DFT results

compound	case	functional	remark	reaction enthalpy at 298 K [eV]
reaction IrCp(CO)2(g) + 11/8 O2(g) → Ir(s) + 3/4 CpH(g) + 5/4 CO2(g) + 2 CO(g) + 1/4 H2O(g)	-	CCSD(T) with measured sublimation enthalpies	-	-5.15
the reaction 2 Ru(CO)5(g) + 6 SiH2I2(g) → Ru2Si3(s) + 3 SiI4(g) + 10 CO(g) + 6 H2(g)	-	ωB97M(2) with measured sublimation enthalpies and rev-vdW-DF2's formation energy of the solid	the same calculation in ωB97M-V missed its lab check	1.12
reaction 3 IrCp(CO)2(g) + 5/2 Si2H6(g) → Ir3Si5(s) + 3 CpH(g) + 6 CO(g) + 6 H2(g)	-	ωB97M-V with measured sublimation enthalpies and rev-vdW-DF2's formation energy of the solid	this method missed its lab check	-3.91
the reaction Rh(MeCp)(chd)(g) + 12 NH3(g) → Rh(s) + 12 HCN(g) + 39/2 H2(g)	chd: 1,3-cyclohexadiene	CCSD(T) with measured sublimation enthalpies	-	19.97
reaction CoH(PF3)4(g) + SiH3N(CH3)2(g) → CoSi(s) + 4 PF3(g) + CH3NCH2(g) + 5/2 H2(g)	-	ωB97M(2) with measured sublimation enthalpies and rev-vdW-DF2's formation energy of the solid	the same calculation in ωB97M-V missed its lab check	4.10
the reaction MoO2Cl2(g) + 5/3 Si3H8(g) → MoSi2(s) + SiCl2(g) + 2 SiO(g) + 20/3 H2(g)	-	ωB97M-V with measured sublimation enthalpies and rev-vdW-DF2's formation energy of the solid	this method missed its lab check	-1.05
reaction W((CH3)3CN)2(N(CH3)2)2(g) → W(s) + 3/2 CH3C(CH2)CH3(g) + 2 CH3NCH2(g) + 2 HCN(g) + 3 H2(g)	-	ωB97M-V with measured sublimation enthalpies	this method missed its lab check	5.73
reaction RhH(PF3)4(g) + Al(CH3)3(g) → RhAl(s) + 4 PF3(g) + C2H6(g) + CH4(g)	-	CCSD(T) with measured sublimation enthalpies and rev-vdW-DF2's formation energy of the solid	-	-1.32
reaction Nb(CH3)3Cl2(g) + Si3H8(g) → NbSi2(s) + SiCl2(g) + 5/2 H2(g) + 3 CH4(g)	-	CCSD(T) with measured sublimation enthalpies and rev-vdW-DF2's formation energy of the solid	-	-4.18
reaction MoO2Cl2(g) + 3/2 Si2H6(g) → Mo(s) + SiCl2(g) + 2 SiO(g) + 9/2 H2(g)	-	CCSD(T) with measured sublimation enthalpies	-	1.56
Ru(CH$_2$CHCHCH$_2$)(CO)$_3$(g) + 3/4 CH$_3$CH(CH$_3$)OH(g) = Ru(s) + 3/4 CH$_3$C(CH$_2$)OH(g) + 1/4 CH$_2$CHCHCH$_2$(g) + 3 CH$_2$CO(g)	-	CCSD(T) with measured sublimation enthalpies	-	3.82
reaction Pt(CH3)3Cp(g) + 1/3 Si3H8(g) → PtSi(s) + CpH(g) + 3/2 C2H4(g) + 7/3 H2(g)	-	ωB97M-V with measured sublimation enthalpies and rev-vdW-DF2's formation energy of the solid	this method missed its lab check	-2.08